Computed values

We ran transition-state theory on HSE06-D3(BJ)//r2SCAN+rVV10 on the reaction [CHO2]* + HfCp(NMe2)3 → NMe2* + [CHO2]Hf(C5H5)(NMe2)2* (HfCp(NMe2)3 = (cyclopentadienyl)tris(dimethylamido)hafnium) at a full inhibitor layer of HCOOH (bound by HCOOH + OH* → CHO2* + H2O; 6.7 per nm²), less one molecule per cell, on amorphous HfO₂ with 6.7 OH per 100 Å² of surface (lateral cell area 1.19 nm², under 10 Pa of gas) (remark: not checked against measurements; from a constrained structure, not a true saddle; one patch of a glass that a learned potential made; the top may be a constrained point on the way into the layer; with estimated vibrations) and found that its activation energy for reaction out of the adsorbed state from the Arrhenius equation at 250 °C is 0.67 eV, its log10 of the forward rate constant from the adsorbed state (s⁻¹) at 250 °C is 1.6, its base-10 logarithm of the reverse rate coefficient in s⁻¹ at 250 °C is 4.3 and its log10 of the one-way (forward) rate per site in s⁻¹ at 250 °C, with no reverse reaction is -3.9.
When the reaction MoCp2H2 → C10H11Mo* + H* (by C-H scission; MoCp2H2 = bis(cyclopentadienyl)dihydridomolybdenum) at a full inhibitor layer of bis(dimethylamino)dimethylsilane (bound by SiMe2(NMe2)2 → SiC4H12N* + C2H6N*; 1.3 per nm²) on clean W(110) (lateral cell area 1.48 nm², under 10 Pa of gas) is calculated with transition-state theory on rev-vdW-DF2//r2SCAN+rVV10 (remark: not checked against measurements; an unconfirmed saddle; other bonds change too; the inhibitors move aside, over an unknown barrier; the top may be a constrained point on the way into the layer; with estimated vibrations), the activation energy for reaction out of the adsorbed state from the Arrhenius equation at 250 °C is 0.95 eV, the log10 of the forward rate constant from the adsorbed state (s⁻¹) at 250 °C is 2.8, the base-10 logarithm of the reverse rate coefficient in s⁻¹ at 250 °C is 4.1 and the log10 of the reaction probability per surface collision at 250 °C is -9.5.
We ran transition-state theory on r2SCAN+rVV10 on the reaction SiMe3Cl → C3H8ClSi* + H* (by C-H scission; SiMe3Cl = chlorotrimethylsilane) on bare Cu(111) (0.88 nm² cell, gas at 10 Pa) (remark: this method missed its lab check on sticking probabilities) and found that its activation energy for reaction out of the adsorbed state from the Arrhenius equation at 250 °C is 1.21 eV, its log10(ν / s⁻¹) of the reaction out of the adsorbed state at 250 °C is 12.1, its log10 of the forward rate constant from the adsorbed state (s⁻¹) at 250 °C is 0.5, its base-10 logarithm of the reverse rate coefficient in s⁻¹ at 250 °C is 3.6 and its log10 of the reaction probability per surface collision at 250 °C is -10.5.
We ran transition-state theory on rev-vdW-DF2//r2SCAN+rVV10 on the reaction Hf(NMe2)4 → C8H23HfN4* + H* (by C-H scission; Hf(NMe2)4 = tetrakis(dimethylamido)hafnium) at a full inhibitor layer of hexanethiol (bound by HexSH → C6H13S* + ½ H2; 5.7 per nm²) on clean Ru(0001) (lateral cell area 1.57 nm², under 10 Pa of gas) (remark: not checked against measurements; from a constrained structure, not a true saddle; with estimated vibrations) and found that its activation energy for reaction out of the adsorbed state from the Arrhenius equation at 250 °C is 7.64 eV, its log10 of the forward rate constant from the adsorbed state (s⁻¹) at 250 °C is -65.0 and its log10 of the reaction probability per surface collision at 250 °C is -81.2.
When the reaction C-H* + RuO4 → C-(RuO4·H)* on methylated amorphous SiO2 (a model of SiOCH), with 2.8 Si-CH3 and 1.4 OH per nm² (1.45 nm² cell, gas at 10 Pa) is calculated with transition-state theory on optB88-vdW//r2SCAN+rVV10 (remark: r2SCAN+rVV10 missed its lab check on sticking probabilities; a lower, reacted state exists; one patch of a glass that a learned potential made; the slab may have a lower form), the activation energy for reaction out of the adsorbed state from the Arrhenius equation at 250 °C is 1.26 eV, the log10 of the forward rate constant from the adsorbed state (s⁻¹) at 250 °C is -0.7, the base-10 logarithm of the reverse rate coefficient in s⁻¹ at 250 °C is -4.1 and the log10 of the reaction probability per surface collision at 250 °C is -10.5.
When the reaction RuO4 → RuO3* + O* at a full inhibitor layer of pyridine (bound by pyridine → C5H4N* + ½ H2; 4.5 per nm²), less one molecule per cell, on clean TiN (100) facet (lateral cell area 1.78 nm², under 10 Pa of gas) is calculated with transition-state theory on optB88-vdW//r2SCAN+rVV10 (remark: not checked against measurements; its electronic state is in doubt; with estimated vibrations), the activation energy for reaction out of the adsorbed state from the Arrhenius equation at 250 °C is 0.40 eV, the log10 of the forward rate constant from the adsorbed state (s⁻¹) at 250 °C is 9.3, the base-10 logarithm of the reverse rate coefficient in s⁻¹ at 250 °C is 9.8 and the log10 of the one-way (forward) rate per site in s⁻¹ at 250 °C, with no reverse reaction is 4.3.
When the reaction GaMe3 → C3H8Ga* + H* (by C-H scission; GaMe3 = trimethylgallium) at a full inhibitor layer of butanethiol (bound by BuSH → C4H9S* + ½ H2; 5.9 per nm²) on clean Mo(110) (lateral cell area 1.54 nm², under 10 Pa of gas) is calculated with transition-state theory on rev-vdW-DF2//r2SCAN+rVV10 (remark: not checked against measurements; an unconfirmed saddle; with estimated vibrations), the activation energy for reaction out of the adsorbed state from the Arrhenius equation at 250 °C is 2.44 eV, the log10 of the forward rate constant from the adsorbed state (s⁻¹) at 250 °C is -12.6, the base-10 logarithm of the reverse rate coefficient in s⁻¹ at 250 °C is 3.9 and the log10 of the reaction probability per surface collision at 250 °C is -26.4.
When the reaction [C2H5O]* + Mo(PhEt)2 → [C2H5O]Mo(PhEt)* + PhEt (Mo(PhEt)2 = bis(ethylbenzene)molybdenum) at a full inhibitor layer of ethanol (bound by EtOH + OH* → C2H5O* + H2O; 5.4 per nm²) on amorphous Al2O3 with 7.2 OH per nm² (1.11 nm² cell, gas at 10 Pa) is calculated with transition-state theory on HSE06-D3(BJ)//r2SCAN+rVV10 (remark: not checked against measurements; an unconfirmed saddle; crowded by its periodic images; one patch of a glass that a learned potential made; the slab has a lower form; with estimated vibrations), the activation energy for reaction out of the adsorbed state from the Arrhenius equation at 250 °C is 3.00 eV and the log10 of the forward rate constant from the adsorbed state (s⁻¹) at 250 °C is -16.7.
We ran transition-state theory on rev-vdW-DF2//r2SCAN+rVV10 on the reaction O-H* + HfCl4 → O-HfCl3* + HCl at a full inhibitor layer of (dimethylamino)trimethylsilane (bound by SiMe3(NMe2) + H* → SiC3H9* + C2H7N; 2.7 per nm²), less one molecule per cell, on amorphous WO₃ with 4.1 OH/nm² (model of the native oxide on W) (lateral cell area 1.46 nm², under 10 Pa of gas) (remark: not checked against measurements; from a constrained structure, not a true saddle; one patch of a glass that a learned potential made; with estimated vibrations) and found that its activation energy for reaction out of the adsorbed state from the Arrhenius equation at 250 °C is 1.63 eV, its log10 of the forward rate constant from the adsorbed state (s⁻¹) at 250 °C is -2.7 and its log10 of the reaction probability per surface collision at 250 °C is -11.9.
We ran transition-state theory on ωB97M-V//r2SCAN+rVV10 on the reaction [C2H3O2]* + Mo(CO)6 → [C2H3O2]Mo(CO)5* + CO at a full inhibitor layer of acetic acid (bound by AcOH + NH2* → C2H3O2* + NH3; 4.3 per nm²) on amorphous Si3N4 with 4.3 NH2 and 4.3 NH per nm² (1.16 nm² cell, gas at 10 Pa) (remark: not checked against measurements; its edge-sharing tetrahedra may be unusually reactive; one patch of a glass that a learned potential made; the slab has a lower form; with estimated vibrations) and found that its activation energy for reaction out of the adsorbed state from the Arrhenius equation at 250 °C is 1.32 eV, its log10 of the forward rate constant from the adsorbed state (s⁻¹) at 250 °C is -0.6, its base-10 logarithm of the reverse rate coefficient in s⁻¹ at 250 °C is 8.6 and its log10 of the reaction probability per surface collision at 250 °C is -11.6.
We ran transition-state theory on HSE06-D3(BJ)//r2SCAN+rVV10 on the reaction O-H* + Hf(NMe2)4 → O-Hf(NMe2)3* + HNMe2 (Hf(NMe2)4 = tetrakis(dimethylamido)hafnium) at a full inhibitor layer of acetylacetone (enol) (bound by Hacac + OH* → C5H7O2* + H2O; 3.1 per nm²) on amorphous Ta₂O₅ with 4.7 OH per 100 Å² of surface (lateral cell area 1.27 nm², under 10 Pa of gas) (remark: not checked against measurements; from a constrained structure, not a true saddle; one patch of a glass that a learned potential made; the slab has a lower form; with estimated vibrations) and found that its activation energy for reaction out of the adsorbed state from the Arrhenius equation at 250 °C is 0.74 eV, its log10 of the forward rate constant from the adsorbed state (s⁻¹) at 250 °C is 1.3, its base-10 logarithm of the reverse rate coefficient in s⁻¹ at 250 °C is 5.2 and its log10 of the reaction probability per surface collision at 250 °C is -10.3.
When the reaction Hf(NMe2)4 → C8H23HfN4* + H* (by C-H scission; Hf(NMe2)4 = tetrakis(dimethylamido)hafnium) at a full inhibitor layer of butanal (bound by butanal → C4H7O* + H*; 3.8 per nm²), less one molecule per cell, on bare C54 TiSi₂(001) surface (lateral cell area 1.57 nm², under 10 Pa of gas) is calculated with transition-state theory on rev-vdW-DF2//r2SCAN+rVV10 (remark: not checked against measurements; the inhibitors move aside, over an unknown barrier; the slab has a lower form; with estimated vibrations), the activation energy for reaction out of the adsorbed state from the Arrhenius equation at 250 °C is 1.28 eV, the log10 of the forward rate constant from the adsorbed state (s⁻¹) at 250 °C is -4.3 and the log10 of the reaction probability per surface collision at 250 °C is -14.7.
When the reaction MoCl5 → MoCl4* + Cl* on clean Pt(111) (lateral cell area 1.07 nm², under 10 Pa of gas) is calculated with transition-state theory on optB88-vdW//r2SCAN+rVV10 (remark: r2SCAN+rVV10 missed its lab check on sticking probabilities; includes a change of the surface's moments; its electronic state is in doubt), the activation energy for reaction out of the adsorbed state from the Arrhenius equation at 250 °C is 0.15 eV, the log10 of the forward rate constant from the adsorbed state (s⁻¹) at 250 °C is 11.4 and the log10 of the one-way (forward) rate per site in s⁻¹ at 250 °C, with no reverse reaction is 4.1.
We ran transition-state theory on HSE06-D3(BJ)//r2SCAN+rVV10 on the reaction O-H* + HfCl4 → O-HfCl3* + HCl at a full inhibitor layer of trimethoxy(propyl)silane (bound by Si(nPr)(OMe)3 + H* → SiC5H13O2* + CH4O; 2.3 per nm²) on hydroxylated m-ZrO₂(1̄11) with 4.5 bridging OH/nm² (lateral cell area 1.33 nm², under 10 Pa of gas) (remark: not checked against measurements; other bonds change too; with estimated vibrations) and found that its activation energy for reaction out of the adsorbed state from the Arrhenius equation at 250 °C is 1.11 eV, its log10 of the forward rate constant from the adsorbed state (s⁻¹) at 250 °C is 0.6, its base-10 logarithm of the reverse rate coefficient in s⁻¹ at 250 °C is 10.6 and its log10 of the reaction probability per surface collision at 250 °C is -11.5.